First-principles data

Ir2ZnSi (P4/mmm, #123) / r2SCAN-L (remark: doubtful) / mean Fermi velocity ⟨v_F⟩ 6.175 10⁵ m/s
pseudowollastonite-type SrSiO3, biaxially strained by +1.2% in the (001) plane / DD-r2SCANH / calculated smallest valence-to-conduction band gap at the same k-point 8.619 eV